First-principles data

According to LAK ΔSCF on r2SCAN geometries, a Ga atom (neighbours O at 1.83, 1.84, 2.00, 2.02 and 2.04 Å; nearest metal Ga at 2.80 Å) in amorphous InGaZnO4 of low density (5.24 g/cm³) (defect-free, quenched sample 3) (remark: not checked against measurements; a learned potential made the glass) has a XPS chemical shift ΔE$_b$ of the Ga 2p level relative to its mean in the defect-free film of 0.27 eV.